* SrAu2Cd (space group R-3m): SevenNet-0 (machine-learned potential) incompressibility 53 GPa
* TaNbCN (space group P-6m2): SevenNet-0 (machine-learned potential) incompressibility 279 GPa
* CuHg2AlS4 (space group I-4): DFT (PBEsol) incompressibility 73 GPa
* CrAuSe4 (space group P2/m): DFT (PBEsol) incompressibility 43 GPa
* Lu2Ru3Pt (space group R-3m): DFT (PBEsol) incompressibility 197 GPa
* Ti2Nb2C3 (space group I4/mmm): DFT (PBEsol) incompressibility 243 GPa
* In3Al3P5Bi (space group Cm): PET-OMat-S (machine-learned potential) incompressibility 60 GPa
* ordered Sr2.5Ca0.5MgAg2 (space group I4/mmm): DFT (PBEsol) incompressibility 28 GPa